Computed values

When CeLi₈S₆ in R-3 is calculated with DFT (r2SCAN), the NN Li–S separation is 2.39 Å and the NN Ce–S separation is 2.72 Å.
When Yb₂PdB₂O₆ in P-1 is calculated with DFT (r2SCAN), the NN B–O separation is 1.37 Å, the NN Pd–O separation is 2.19 Å and the NN Yb–O separation is 2.29 Å.
When Sn(IO3)4 in P-1 is calculated with r²SCAN+rVV10, the NN I–O separation is 1.77 Å and the NN Sn–O separation is 2.05 Å.
We ran r²SCAN+rVV10 on AsN2H6 in P-1 and found that its NN N–H separation is 1.02 Å and its minimum As–As interatomic distance is 2.29 Å.
We ran r²SCAN+rVV10 on K2Ac2PaTe6 in C2/m and found that its NN Pa–Te separation is 3.11 Å, its NN Ac–Te separation is 3.32 Å and its NN K–Te separation is 3.51 Å.
We ran DFT (r2SCAN) on In₂Pd₅Sb in I4/mmm and found that its NN Pd–In separation is 2.74 Å, its minimum Pd–Pd interatomic distance is 2.80 Å and its NN Pd–Sb separation is 2.80 Å.
We ran DFT (r2SCAN) on ZnSrOSe in P2₁2₁2₁ and found that its NN Zn–O separation is 1.94 Å, its NN Sr–O separation is 2.44 Å and its NN Zn–Se separation is 2.46 Å.
We ran r²SCAN+rVV10 on BiSn₂La₆Te₃ in C2/m and found that its NN La–Sn separation is 3.19 Å, its NN La–Bi separation is 3.26 Å and its NN La–Te separation is 3.29 Å.
When V₄OF₁₁ in P-1 is calculated with r²SCAN+U, the NN V–O separation is 1.63 Å and the NN V–F separation is 1.90 Å.
When IrHgSr₂O₆ in R-3 is calculated with DFT (r2SCAN), the NN Ir–O separation is 1.93 Å, the NN Hg–O separation is 2.33 Å and the NN Sr–O separation is 2.47 Å.
We ran DFT (r2SCAN) on Ca2Pd2Ag in Immm and found that its minimum Pd–Pd interatomic distance is 2.68 Å, its NN Pd–Ag separation is 2.73 Å and its NN Ca–Pd separation is 2.95 Å.
We ran DFT (r2SCAN) on In₂Pt₃Sc in Cmmm and found that its NN Pt–In separation is 2.80 Å and its NN Sc–Pt separation is 2.80 Å.